Calculated properties

harmonic transition-state theory on RPBE//rev-vdW-DF2 gives CH<sub>3</sub>C(CH<sub>2</sub>)NCCH* dissociation to CH<sub>3</sub>C(CH)NCCH* + H* on the CoSi(100) surface exposing both Co and Si a log10 of the forward rate constant in s⁻¹ (200 °C) of 7.7, a log10 of the forward rate constant in s⁻¹ (300 °C) of 8.7, a log10 of the forward rate constant in s⁻¹ (400 °C) of 9.4 and a log10 of the backward rate constant in s⁻¹ (300 °C, per site at unit coverages) of 8.6. harmonic transition-state theory on rev-vdW-DF2 predicts that cyclo[CH(SiCl<sub>3</sub>)CHCHCHCH](ads) → C5H5(ads) + SiCl<sub>3</sub>(ads) over Si-terminated NbSi<sub>2</sub> (10-12) (remark: this method missed its lab check on barriers) has a log10 of the forward rate constant in s⁻¹ (200 °C) of -1.9, a log10 of the forward rate constant in s⁻¹ (300 °C) of 0.7, a log10 of the forward rate constant in s⁻¹ (400 °C) of 2.5, a log10 of the backward rate constant in s⁻¹ (300 °C, per site at unit coverages) of -3.2 and a log10 of the reaction probability per collision from the gas (300 °C) of -6.8.